DFT results

formula  space group  method  remark  result
Sr6CdHf(BO3)6  R-3  DFT-r2SCAN  -  mean phonon frequency (Sr) 132 cm-1; mean phonon frequency (Cd) 123 cm-1; mean phonon frequency (Hf) 167 cm-1; mean phonon frequency (B) 893 cm-1; mean phonon frequency (O) 464 cm-1
monoclinic CsTi2Cl7  P2/c  r2SCAN+U+rVV10  without LO-TO splitting  highest zone-center phonon frequency 383 cm⁻¹